Calculated properties

According to PET-MAD-S 1.6 (machine-learned potential), Sn_Se^× (next to 1 Ca and 5 Sn) in Sn3CaSe4 (Cmmm, #65) (32-atom supercell, elemental reference states) has an E_f of 2.46 eV. According to r2SCAN, InCdRbI5Br (P1, #1) (remark: doubtful) has an orientationally averaged effective hole mass (harmonic average) of 1.337 m_e. According to HSE06+D3(BJ), ordered TiMoS3.5Te0.5 (P3m1, #156) has an electronic DOS in a window of about ±0.4 eV centered on the Fermi energy of 0.214 states/eV per atom, a spin polarization near EF of 30.98 % and a largest local spin magnetic moment μ_spin of 0.536 μ_B. According to PBEsol, Ni7Rh3 (C2/m, #12) has an atomic volume of 11.5 Å^3/atom. At the PBEsol level, a 2D sheet of CdAt2 (R-3m, #166) (thickness 1 layer) shows an E_vac − E_VBM of 5.79 eV. At the r2SCAN level, the (0 1 0) face of CuSbTe (Pnma, #62) (8.6 Å slab) shows an electron work function of 4.96 eV. According to HSE06, V_Ca^× in BiAuCa (Cmc21, #36) (24-atom supercell, elemental reference states) (remark: doubtful: it includes the strain energy of another functional's geometry) has an E_f of 2.48 eV. At the SOGGA level, MoWSnSeS5 (Cm, #8) (remark: doubtful: it includes the strain energy of another functional's geometry) shows an energy of mixing ΔE_mix (reference states: SnWMoS6 and SnWMoSe6, both in space group Cm) of -1.938 meV atom⁻¹. According to PBEsol, Mg_Cu in MoCuO4-III (P-1, #2) (site fraction 1/4) (remark: not the ground state) has an electronic DOS in a window of about ±0.4 eV centered on the Fermi energy of 0.223 states/eV per atom, a spin polarization near EF of -23.11 %, a total magnetic moment per cell of 2.939 μ_B and a largest local spin magnetic moment μ_spin of 0.588 μ_B. According to LDA, V_K^× in ordered Cs1.5K0.5S (P-4m2, #115) (24-atom supercell, elemental reference states) (remark: doubtful: it includes the strain energy of another functional's geometry) has an E_f of 2.56 eV. According to HSE06, V_Al^× (next to 5 Ag and 7 Al) in Al5Ag3 (P2/m, #10) (32-atom supercell, Ag-rich conditions) (remark: doubtful: it includes the strain energy of another functional's geometry) has an E_f of 0.81 eV. At the r²SCAN+SOC level, the (0 1 0) face of PtHfSi (P21/m, #11) (7.8 Å slab) (remark: doubtful: it includes the strain energy of another functional's geometry) shows a surface energy of 2.39 J/m2.